O diffusion along the Σ17 (530)[001] symmetric tilt grain boundary in bcc Mo / PBEsol (remark: the same calculation in r2SCAN missed its lab check) / ΔE for moving the solute from its most stable bulk Mo site to the segregation site (negative = downhill): -2.24 eV